Computed values

gas-phase reaction ZrCl3(NEtMe) → ZrCl3 + NEtMe
functional: a collision-limit estimate on ωB97M(2)//PBE0-D3(BJ)
remark: not checked against measurements
log10 of an upper bound on the high-pressure rate constant in s⁻¹ (200 °C): -23.0
log10 of an upper bound on the high-pressure rate constant in s⁻¹ (300 °C): -15.6
log10 of an upper bound on the high-pressure rate constant in s⁻¹ (400 °C): -10.5

the gas-phase reaction NbI4 → NbI3 + I
functional: a collision-limit estimate on ωB97M-V//PBE0-D3(BJ)
remark: not checked against measurements; unsure, as CCSD(T) disagrees
log10 of an upper bound on the high-pressure rate constant in s⁻¹ (200 °C): -9.7
log10 of an upper bound on the high-pressure rate constant in s⁻¹ (300 °C): -4.9
log10 of an upper bound on the high-pressure rate constant in s⁻¹ (400 °C): -1.5

the gas-phase reaction Sn(OMe)4 → Sn(OMe)3 + OMe
functional: a collision-limit estimate on r2SCAN-D4//PBE0-D3(BJ)
remark: not checked against measurements
log10 of an upper bound on the high-pressure rate constant in s⁻¹ (200 °C): -10.1
log10 of an upper bound on the high-pressure rate constant in s⁻¹ (300 °C): -5.0
log10 of an upper bound on the high-pressure rate constant in s⁻¹ (400 °C): -1.4

the gas-phase reaction CrCl2 → CrCl + Cl
functional: a collision-limit estimate on CCSD(T)//PBE0-D3(BJ)
remark: not checked against measurements; a large T1 diagnostic
log10 of an upper bound on the high-pressure rate constant in s⁻¹ (200 °C): -26.9
log10 of an upper bound on the high-pressure rate constant in s⁻¹ (300 °C): -19.5
log10 of an upper bound on the high-pressure rate constant in s⁻¹ (400 °C): -14.2

the gas-phase reaction AlH → Al + H
functional: a collision-limit estimate on ωB97M(2)//PBE0-D3(BJ)
remark: not checked against measurements
log10 of an upper bound on the high-pressure rate constant in s⁻¹ (200 °C): -18.0
log10 of an upper bound on the high-pressure rate constant in s⁻¹ (300 °C): -12.2
log10 of an upper bound on the high-pressure rate constant in s⁻¹ (400 °C): -8.0

gas-phase reaction Mg(SMe)2 → Mg(SMe) + SMe
functional: a collision-limit estimate on PBE0-D3(BJ)
remark: not checked against measurements
log10 of an upper bound on the high-pressure rate constant in s⁻¹ (200 °C): -14.4
log10 of an upper bound on the high-pressure rate constant in s⁻¹ (300 °C): -8.7
log10 of an upper bound on the high-pressure rate constant in s⁻¹ (400 °C): -4.7

gas-phase reaction Al(tBu)3 → Al(tBu)2 + tBu
functional: a collision-limit estimate on CCSD(T)//PBE0-D3(BJ)
remark: not checked against measurements
log10 of an upper bound on the high-pressure rate constant in s⁻¹ (200 °C): -9.8
log10 of an upper bound on the high-pressure rate constant in s⁻¹ (300 °C): -4.4
log10 of an upper bound on the high-pressure rate constant in s⁻¹ (400 °C): -0.7

gas-phase reaction Sn(NMe2)2(OiPr)2 → Sn(NMe2)(OiPr)2 + NMe2
functional: a collision-limit estimate on ωB97M-V//PBE0-D3(BJ)
remark: not checked against measurements; unsure, as CCSD(T) disagrees
log10 of an upper bound on the high-pressure rate constant in s⁻¹ (200 °C): -6.0
log10 of an upper bound on the high-pressure rate constant in s⁻¹ (300 °C): -1.3
log10 of an upper bound on the high-pressure rate constant in s⁻¹ (400 °C): 2.0

gas-phase reaction ZrH(OMe)3 → Zr(OMe)3 + H
functional: a collision-limit estimate on ωB97M(2)//PBE0-D3(BJ)
remark: not checked against measurements
log10 of an upper bound on the high-pressure rate constant in s⁻¹ (200 °C): -16.8
log10 of an upper bound on the high-pressure rate constant in s⁻¹ (300 °C): -10.9
log10 of an upper bound on the high-pressure rate constant in s⁻¹ (400 °C): -6.7

gas-phase reaction [ZnMe(SMe)]2 → 2 ZnMe(SMe)
functional: a collision-limit estimate on PBE0-D3(BJ)
remark: not checked against measurements
log10 of an upper bound on the high-pressure rate constant in s⁻¹ (200 °C): 7.1
log10 of an upper bound on the high-pressure rate constant in s⁻¹ (300 °C): 9.2
log10 of an upper bound on the high-pressure rate constant in s⁻¹ (400 °C): 10.7

gas-phase reaction Ta(CF3)F4 → Ta(CF3)F3 + F
functional: a collision-limit estimate on r2SCAN-D4//PBE0-D3(BJ)
remark: not checked against measurements
log10 of an upper bound on the high-pressure rate constant in s⁻¹ (200 °C): -46.8
log10 of an upper bound on the high-pressure rate constant in s⁻¹ (300 °C): -35.6
log10 of an upper bound on the high-pressure rate constant in s⁻¹ (400 °C): -27.7

gas-phase reaction HfCl3(dmp) → HfCl3 + dmp, dmp: 3-dimethylaminopropyl
functional: a collision-limit estimate on CCSD(T)//PBE0-D3(BJ)
remark: not checked against measurements
log10 of an upper bound on the high-pressure rate constant in s⁻¹ (200 °C): -23.5
log10 of an upper bound on the high-pressure rate constant in s⁻¹ (300 °C): -15.7
log10 of an upper bound on the high-pressure rate constant in s⁻¹ (400 °C): -10.3

gas-phase reaction WCl5(OtBu) → WCl5 + OtBu
functional: a collision-limit estimate on CCSD(T)//PBE0-D3(BJ)
remark: not checked against measurements; spin-orbit coupling is treated only roughly
log10 of an upper bound on the high-pressure rate constant in s⁻¹ (200 °C): -13.2
log10 of an upper bound on the high-pressure rate constant in s⁻¹ (300 °C): -7.5
log10 of an upper bound on the high-pressure rate constant in s⁻¹ (400 °C): -3.4

gas-phase reaction AsH2Br → AsH2 + Br
functional: a collision-limit estimate on ωB97M(2)//PBE0-D3(BJ)
remark: not checked against measurements
log10 of an upper bound on the high-pressure rate constant in s⁻¹ (200 °C): -12.2
log10 of an upper bound on the high-pressure rate constant in s⁻¹ (300 °C): -7.3
log10 of an upper bound on the high-pressure rate constant in s⁻¹ (400 °C): -3.8

gas-phase reaction Ga(nBu)Cl2 → GaCl2 + nBu
functional: a collision-limit estimate on ωB97M-V//PBE0-D3(BJ)
remark: not checked against measurements
log10 of an upper bound on the high-pressure rate constant in s⁻¹ (200 °C): -13.4
log10 of an upper bound on the high-pressure rate constant in s⁻¹ (300 °C): -7.5
log10 of an upper bound on the high-pressure rate constant in s⁻¹ (400 °C): -3.4

gas-phase reaction SbH2(OMe) → SbH2 + OMe
functional: a collision-limit estimate on ωB97M-V//PBE0-D3(BJ)
remark: not checked against measurements
log10 of an upper bound on the high-pressure rate constant in s⁻¹ (200 °C): -10.7
log10 of an upper bound on the high-pressure rate constant in s⁻¹ (300 °C): -5.7
log10 of an upper bound on the high-pressure rate constant in s⁻¹ (400 °C): -2.2

the gas-phase reaction La(dmp)3 → La(dmp)2 + dmp, dmp: 3-dimethylaminopropyl
functional: a collision-limit estimate on ωB97M-V//PBE0-D3(BJ)
remark: not checked against measurements; the functionals disagree widely
log10 of an upper bound on the high-pressure rate constant in s⁻¹ (200 °C): -15.4
log10 of an upper bound on the high-pressure rate constant in s⁻¹ (300 °C): -8.9
log10 of an upper bound on the high-pressure rate constant in s⁻¹ (400 °C): -4.3

gas-phase reaction MoCl → Mo + Cl
functional: a collision-limit estimate on ωB97M(2)//PBE0-D3(BJ)
remark: not checked against measurements
log10 of an upper bound on the high-pressure rate constant in s⁻¹ (200 °C): -26.6
log10 of an upper bound on the high-pressure rate constant in s⁻¹ (300 °C): -19.4
log10 of an upper bound on the high-pressure rate constant in s⁻¹ (400 °C): -14.4

gas-phase reaction GeMe3(NMe2) → GeMe2(NMe2) + Me
functional: a collision-limit estimate on ωB97M(2)//PBE0-D3(BJ)
remark: not checked against measurements
log10 of an upper bound on the high-pressure rate constant in s⁻¹ (200 °C): -17.8
log10 of an upper bound on the high-pressure rate constant in s⁻¹ (300 °C): -11.5
log10 of an upper bound on the high-pressure rate constant in s⁻¹ (400 °C): -7.0

gas-phase reaction Rh(C5Me5)(CO)2 → Rh(CO)2 + C5Me5
functional: a collision-limit estimate on ωB97M-V//PBE0-D3(BJ)
remark: not checked against measurements; unsure, as CCSD(T) disagrees
log10 of an upper bound on the high-pressure rate constant in s⁻¹ (200 °C): -17.9
log10 of an upper bound on the high-pressure rate constant in s⁻¹ (300 °C): -11.1
log10 of an upper bound on the high-pressure rate constant in s⁻¹ (400 °C): -6.3

the gas-phase reaction W(O)Me4 → W(O)Me3 + Me
functional: a collision-limit estimate on r2SCAN-D4//PBE0-D3(BJ)
remark: not checked against measurements
log10 of an upper bound on the high-pressure rate constant in s⁻¹ (200 °C): 0.0
log10 of an upper bound on the high-pressure rate constant in s⁻¹ (300 °C): 3.4
log10 of an upper bound on the high-pressure rate constant in s⁻¹ (400 °C): 5.8

gas-phase reaction Ag(hfac)(N2) → Ag(hfac) + N2, hfac: hexafluoroacetylacetonato
functional: a collision-limit estimate on CCSD(T)//PBE0-D3(BJ)
remark: not checked against measurements
log10 of an upper bound on the high-pressure rate constant in s⁻¹ (200 °C): 12.4

gas-phase reaction NbF4(OiPr) → NbF4 + OiPr
functional: a collision-limit estimate on PBE0-D3(BJ)
remark: not checked against measurements
log10 of an upper bound on the high-pressure rate constant in s⁻¹ (200 °C): -22.8
log10 of an upper bound on the high-pressure rate constant in s⁻¹ (300 °C): -15.4
log10 of an upper bound on the high-pressure rate constant in s⁻¹ (400 °C): -10.3

gas-phase reaction GeF3(OH) → GeF3 + OH
functional: a collision-limit estimate on ωB97M(2)//PBE0-D3(BJ)
remark: not checked against measurements
log10 of an upper bound on the high-pressure rate constant in s⁻¹ (200 °C): -30.5
log10 of an upper bound on the high-pressure rate constant in s⁻¹ (300 °C): -22.1
log10 of an upper bound on the high-pressure rate constant in s⁻¹ (400 °C): -16.2